crystal  symmetry  case  theory  number of Li atoms inserted per formula unit
Mn2 O8 Sn3  P6$_{3}$mc  element: Li  the filling of voids (a learned potential's choice of filling)  0.5
La2 Mg1 Ni1 O6  R$\bar{3}$  -  the filling of voids (a learned potential's choice of filling)  2